We ran r2SCAN+U on Ba2VF6 (P21/c) and found that its Ba 5p electron count per atom (filled states) is 5.9, its occupied Ba 5p band center relative to the valence band maximum is -13.11 eV, its V 3d electron count per atom (filled states) is 3.4, its occupied V 3d band center relative to the valence band maximum is -0.93 eV, its F 2p electron count per atom (filled states) is 5.7 and its occupied F 2p band center relative to the valence band maximum is -5.77 eV. We ran DFT (r2SCAN) on Co2NbIn (P4/mmm) and found that its In 5p electron count per atom (filled states) is 2.5 and its occupied In 5p band center relative to the Fermi level is -3.93 eV. When orthorhombic In2TiO3 (No. 62) is calculated with r2SCAN+U, the In 5s electron count per atom (filled states) is 1.5, the occupied In 5s band center relative to the valence band maximum is -2.80 eV, the In 5p electron count per atom (filled states) is 0.9, the occupied In 5p band center relative to the valence band maximum is -3.44 eV, the Ti 3d electron count per atom (filled states) is 2.0 and the occupied Ti 3d band center relative to the valence band maximum is -4.97 eV. When alpha-quartz SiO2 is calculated with DFT (r2SCAN), the Si 3p electron count per atom (filled states) is 0.9, the occupied Si 3p band center relative to the valence band maximum is -4.52 eV, the O 2p electron count per atom (filled states) is 5.2 and the occupied O 2p band center relative to the valence band maximum is -2.65 eV. We ran r2SCAN+U on triclinic CsCoVF6 (No. 2) and found that its Cs 5p electron count per atom (filled states) is 6.0, its occupied Cs 5p band center relative to the valence band maximum is -7.60 eV, its Co 3d electron count per atom (filled states) is 7.1, its occupied Co 3d band center relative to the valence band maximum is -2.70 eV, its V 3d electron count per atom (filled states) is 2.9 and its occupied V 3d band center relative to the valence band maximum is -2.30 eV. When MgAu11 (Cmmm) is calculated with DFT (r2SCAN), the Au 5d electron count per atom (filled states) is 9.8 and the occupied Au 5d band center relative to the Fermi level is -4.42 eV. When monoclinic NaSbH2Cl8 (No. 12) is calculated with r2SCAN+rVV10, the Sb 5s electron count per atom (filled states) is 1.3, the occupied Sb 5s band center relative to the valence band maximum is -10.06 eV, the Sb 5p electron count per atom (filled states) is 2.2, the H 1s electron count per atom (filled states) is 0.4, the occupied H 1s band center relative to the valence band maximum is -4.83 eV and the Cl 3p electron count per atom (filled states) is 5.4. When orthorhombic La5Bi4Te (No. 71) is calculated with r2SCAN+rVV10, the La 5d electron count per atom (filled states) is 2.0, the La 4f electron count per atom (filled states) is 0.2, the occupied La 4f band center relative to the Fermi level is -1.77 eV, the Bi 6s electron count per atom (filled states) is 1.6, the occupied Bi 6s band center relative to the Fermi level is -10.70 eV and the Bi 6p electron count per atom (filled states) is 3.7. We ran DFT (r2SCAN) on rhombohedral Ti8C5 (No. 166) and found that its Ti 3d electron count per atom (filled states) is 2.8, its occupied Ti 3d band center relative to the Fermi level is -2.45 eV, its C 2p electron count per atom (filled states) is 3.4 and its occupied C 2p band center relative to the Fermi level is -3.53 eV. We ran r2SCAN+rVV10 on La8Sb5As (I-4) and found that its Sb 5p electron count per atom (filled states) is 3.6, its occupied Sb 5p band center relative to the Fermi level is -2.54 eV, its As 4s electron count per atom (filled states) is 1.5, its occupied As 4s band center relative to the Fermi level is -10.61 eV, its As 4p electron count per atom (filled states) is 3.7 and its occupied As 4p band center relative to the Fermi level is -2.69 eV. We ran DFT (r2SCAN) on tetragonal Sr2ZnIn4Ga3 (No. 115) and found that its Zn 3d electron count per atom (filled states) is 10, its occupied Zn 3d band center relative to the Fermi level is -7.56 eV, its In 5s electron count per atom (filled states) is 1.1, its occupied In 5s band center relative to the Fermi level is -5.96 eV, its In 5p electron count per atom (filled states) is 2.4 and its occupied In 5p band center relative to the Fermi level is -3.14 eV. When monoclinic TlGe2Se4 (No. 8) is calculated with r2SCAN+rVV10, the Tl 6s electron count per atom (filled states) is 1.9, the occupied Tl 6s band center relative to the valence band maximum is -4.20 eV, the Tl 6p electron count per atom (filled states) is 0.9, the Ge 4s electron count per atom (filled states) is 1.4, the occupied Ge 4s band center relative to the valence band maximum is -8.86 eV and the Ge 4p electron count per atom (filled states) is 2.2. We ran DFT (r2SCAN) on tetragonal CrRh5Pt2 (No. 139) and found that its Cr 3d electron count per atom (filled states) is 4.8, its occupied Cr 3d band center relative to the Fermi level is -2.37 eV, its Rh 4d electron count per atom (filled states) is 8.2, its occupied Rh 4d band center relative to the Fermi level is -3.00 eV, its Pt 5d electron count per atom (filled states) is 8.9 and its occupied Pt 5d band center relative to the Fermi level is -3.71 eV. When monoclinic Sc2Pt4Ga3 (No. 12) is calculated with DFT (r2SCAN), the Ga 4p electron count per atom (filled states) is 2.3 and the occupied Ga 4p band center relative to the Fermi level is -3.81 eV. We ran r2SCAN+U on trigonal CaInNpCl6 (No. 163) and found that its In 5s electron count per atom (filled states) is 2.0, its occupied In 5s band center relative to the valence band maximum is -2.33 eV, its In 5p electron count per atom (filled states) is 0.6, its Np 6d electron count per atom (filled states) is 1.6, its Np 5f electron count per atom (filled states) is 4.2 and its occupied Np 5f band center relative to the valence band maximum is -0.24 eV. We ran r2SCAN+rVV10 on orthorhombic Rb2CoFeSe4 (No. 70) and found that its Se 4p electron count per atom (filled states) is 4.8 and its occupied Se 4p band center relative to the Fermi level is -2.53 eV. When monoclinic AgAu2Zn6 (No. 12) is calculated with DFT (r2SCAN), the Ag 4d electron count per atom (filled states) is 9.9, the occupied Ag 4d band center relative to the Fermi level is -5.52 eV, the Au 5d electron count per atom (filled states) is 9.8, the occupied Au 5d band center relative to the Fermi level is -5.36 eV, the Zn 3d electron count per atom (filled states) is 10 and the occupied Zn 3d band center relative to the Fermi level is -7.99 eV. We ran DFT (r2SCAN) on tetragonal LaMg2In2 (No. 129) and found that its La 5d electron count per atom (filled states) is 2.2, its occupied La 5d band center relative to the Fermi level is -1.46 eV, its La 4f electron count per atom (filled states) is 0.1, its occupied La 4f band center relative to the Fermi level is -0.99 eV, its In 5s electron count per atom (filled states) is 1.4 and its occupied In 5s band center relative to the Fermi level is -5.56 eV. We ran DFT (r2SCAN) on monoclinic Ag3AuZn (No. 12) and found that its Ag 4d electron count per atom (filled states) is 9.9, its occupied Ag 4d band center relative to the Fermi level is -4.91 eV, its Au 5d electron count per atom (filled states) is 9.8, its occupied Au 5d band center relative to the Fermi level is -4.68 eV, its Zn 3d electron count per atom (filled states) is 10 and its occupied Zn 3d band center relative to the Fermi level is -7.76 eV. When monoclinic KTl2YF6 (No. 14) is calculated with DFT (r2SCAN), the Y 4d electron count per atom (filled states) is 1.0, the occupied Y 4d band center relative to the valence band maximum is -2.86 eV, the F 2p electron count per atom (filled states) is 5.6 and the occupied F 2p band center relative to the valence band maximum is -2.11 eV. We ran r2SCAN+U on tetragonal Na4UMo4O16 (No. 88) and found that its U 6d electron count per atom (filled states) is 1.4, its occupied U 6d band center relative to the valence band maximum is -5.05 eV, its U 5f electron count per atom (filled states) is 2.6, its occupied U 5f band center relative to the valence band maximum is -0.98 eV, its Mo 4d electron count per atom (filled states) is 3.4 and its occupied Mo 4d band center relative to the valence band maximum is -5.32 eV. We ran DFT (r2SCAN) on Au4InGeSb2 (Fmmm) and found that its Au 5d electron count per atom (filled states) is 9.6, its occupied Au 5d band center relative to the Fermi level is -4.83 eV, its In 5s electron count per atom (filled states) is 1.6, its occupied In 5s band center relative to the Fermi level is -5.10 eV, its In 5p electron count per atom (filled states) is 1.9 and its occupied In 5p band center relative to the Fermi level is -3.73 eV. When orthorhombic Cs8Sb2Te (No. 71) is calculated with r2SCAN+rVV10, the Cs 5p electron count per atom (filled states) is 6.0, the occupied Cs 5p band center relative to the valence band maximum is -10.04 eV, the Sb 5s electron count per atom (filled states) is 1.8, the occupied Sb 5s band center relative to the valence band maximum is -7.12 eV, the Sb 5p electron count per atom (filled states) is 4.8 and the occupied Sb 5p band center relative to the valence band maximum is -0.36 eV. We ran r2SCAN+rVV10 on monoclinic C8H14K2O12 (No. 14) and found that its K 3p electron count per atom (filled states) is 6.0, its occupied K 3p band center relative to the valence band maximum is -10.58 eV, its H 1s electron count per atom (filled states) is 0.5, its occupied H 1s band center relative to the valence band maximum is -5.79 eV, its C 2p electron count per atom (filled states) is 2.3 and its occupied C 2p band center relative to the valence band maximum is -4.72 eV. We ran r2SCAN+rVV10 on trigonal RbKNbCl6 (No. 163) and found that its Rb 4p electron count per atom (filled states) is 6.0, its occupied Rb 4p band center relative to the valence band maximum is -10.91 eV, its K 3p electron count per atom (filled states) is 6.0, its occupied K 3p band center relative to the valence band maximum is -13.63 eV, its Nb 4d electron count per atom (filled states) is 3.5 and its Cl 3p electron count per atom (filled states) is 5.5. When monoclinic NaCeSiS4 (No. 11) is calculated with DFT (r2SCAN), the Ce 5d electron count per atom (filled states) is 1.7, the Ce 4f electron count per atom (filled states) is 1.2, the occupied Ce 4f band center relative to the valence band maximum is -0.26 eV, the Si 3p electron count per atom (filled states) is 2.2, the S 3p electron count per atom (filled states) is 4.7 and the occupied S 3p band center relative to the valence band maximum is -3.19 eV. When rhombohedral HgSnCl2 (No. 166) is calculated with r2SCAN+rVV10, the Hg 5d electron count per atom (filled states) is 10, the occupied Hg 5d band center relative to the valence band maximum is -4.28 eV, the Sn 5s electron count per atom (filled states) is 2.0, the occupied Sn 5s band center relative to the valence band maximum is -5.33 eV, the Sn 5p electron count per atom (filled states) is 1.3 and the Cl 3p electron count per atom (filled states) is 5.4. When orthorhombic InSn (No. 65) is calculated with DFT (r2SCAN), the Sn 5p electron count per atom (filled states) is 2.3 and the occupied Sn 5p band center relative to the Fermi level is -3.09 eV. We ran DFT (r2SCAN) on tetragonal Zr3Rh (No. 123) and found that its Zr 4d electron count per atom (filled states) is 3.0, its occupied Zr 4d band center relative to the Fermi level is -1.64 eV, its Rh 4d electron count per atom (filled states) is 8.3 and its occupied Rh 4d band center relative to the Fermi level is -3.00 eV. When Sr2RhPtZn (Imm2) is calculated with DFT (r2SCAN), the Rh 4d electron count per atom (filled states) is 8.9, the occupied Rh 4d band center relative to the Fermi level is -1.72 eV, the Pt 5d electron count per atom (filled states) is 9.4, the occupied Pt 5d band center relative to the Fermi level is -2.96 eV, the Zn 3d electron count per atom (filled states) is 10 and the occupied Zn 3d band center relative to the Fermi level is -7.18 eV. When orthorhombic RbScF4 (No. 63) is calculated with DFT (r2SCAN), the Rb 4p electron count per atom (filled states) is 6.0, the occupied Rb 4p band center relative to the valence band maximum is -6.34 eV, the Sc 3d electron count per atom (filled states) is 1.0, the occupied Sc 3d band center relative to the valence band maximum is -2.03 eV, the F 2p electron count per atom (filled states) is 5.6 and the occupied F 2p band center relative to the valence band maximum is -1.27 eV. When monoclinic Tl3Sr2CeSe6 (No. 12) is calculated with r2SCAN+rVV10, the Se 4p electron count per atom (filled states) is 4.8 and the occupied Se 4p band center relative to the Fermi level is -1.58 eV.